First-principles data

At the RPBE//rev-vdW-DF2 level, the formation of NH<sub>2</sub>NH* and H* from N<sub>2</sub>H<sub>4</sub>* on the Rh(211) slab with EtCp preadsorbed at a surface density of 1.7 nm⁻² (cell cross-section 1.78 nm^2) shows an activation barrier relative to the adsorbed reactant of 0.82 eV and an activation energy of the reverse reaction from the separately adsorbed products of 1.19 eV.

According to HISS, Si on Y's site in cubic Y2O3 (space group Ia-3) (on the Y site with 6 O neighbours at a mean 2.28 Å, net spin 0 μB at charge -1 and 1 μB at charge -2, in a metastable form at charge -1) (remark: it has rearranged away from the named sites; the host also self-traps holes; such values missed their lab check) has an emission FWHM at 0 K for hole capture in charge state -2 of 0.52 eV.

At the PBE0-D3(BJ)//ωB97X-D3(BJ) (ωB97X-V for some structures) level, the reactant complex of the gas-phase ligand exchange WH3(O)F + AlH3 → WH4(O) + AlH2F (singlet) (remark: not checked against measurements) shows a relative enthalpy at 298 K (vs. separated reactants) of -134.2 kJ mol⁻¹.

At the HSE06 on r2SCAN geometries level, sulfur-doped c-BN (F-43m) (S on 3.12% of N sites, 2.7×10²¹ S atoms per cm³) (periodic neutral impurities, r2SCAN lattice of the undoped host, spin-orbit coupling neglected) (remark: this method missed its lab check) shows a calculated doping-induced band gap change between the host-like band edges of -0.356 eV.

According to ωB97X-D3(BJ), the gas-phase ligand exchange Ni(acac)2 + AlH(CH3)2 → NiH(acac) + Al(acac)(CH3)2 (acac: acetylacetonate) (remark: a ground state's spin is unsure) has a TS entropy for step 2 of 2 at 298 K and 1 bar relative to the separated reactants, triplet path of -209.3 J/(mol K) and a ZPE(TS) − ZPE(reactants), triplet path, step 2 of 2, reactants at infinite separation of 10.8 kJ mol⁻¹.

At the PBE0-D3(BJ)//ωB97X-D3(BJ) level, the gas-phase protolysis MoO2(acac)2 + CH3CH(CH3)OH → MoO2(CH3CH(CH3)O)(acac) + Hacac (Hacac: acetylacetone (enol), acac: acetylacetonate) (remark: the same calculation in ωB97M-V missed its lab check on transition metals' reaction enthalpies) shows a 298 K reaction enthalpy of 12.7 kJ mol⁻¹.

At the PBEsol ΔSCF on r2SCAN+rVV10 geometries level, a C atom (in C2H8N, which has no bond to the surface; bonded to 3 H and N; one of 2 alike) of reacted HNMe2 (turned into C2H8N (with H from the slab, with no bond to the surface)) on hydroxylated (001) face of anatase-phase TiO<sub>2</sub> bearing 4.7 terminal OH groups per square nanometer (0.78 nm⁻² coverage) (remark: not checked against measurements; the real surface's full reconstruction is left out; other products may be lower) shows a core-level shift of C 1s, referenced to C bonded to 3 H and N in isolated gas-phase HNMe2 of 0.97 eV.

According to r2SCAN with HSE06 band edges, Gd on Hf's site in HfZrO4 (space group P-1) (an ordered alloy, in the growth that favours it most, with chemical potentials relative to the elements of -7.92 eV for Gd and -9.21 eV for Hf) (remark: the guest's 4f shell is frozen; not checked against measurements) has an energy of formation for net charge +1 with the electron chemical potential at the VBM of 1.42 eV.